Simulation summary

Al3PAs2 (space group Imm2) by MACE-MPA-0 (machine-learned potential) -> G_VRH 38.94 GPa, VRH Young's modulus 102.0 GPa
BaPtSi, slab model of the (001) surface, thickness t ≈ 10 Å (ordered-cell indices), Ag substitution at the outermost Pt sites by DFT (PBEsol) -> work function 2.99 eV